compound & space group & case & method & remark & result \\
\hline
lithium manganese fluoride LiMnF3 & P213 & - & PBEsol & not the ground state & net moment 1.00 μB/atom \\
Rb12IClBr10 & C2/m & at 4.5 GPa & r²SCAN & - & mean electron mass 0.31 m_e \\